First-principles data

compound	case	method	remark	adsorption energy, defined as E(adsorbate/surface) − E(surface) − E(free adsorbate) [eV]
H₂O adsorbed on low-cristobalite SiO₂(101) with a surface Cl density of 4.9 nm⁻²	adsorbed without dissociation, 0.61/nm²	HSE06-D3//r²SCAN+rVV10	not checked against measurements	-0.21
OH adsorbed on H-terminated Si(110), with one H on each top Si atom	adsorbed without dissociation, 0.80/nm²	RPBE-D3//r²SCAN+rVV10	not checked against measurements; a bond of the surface opens	-2.14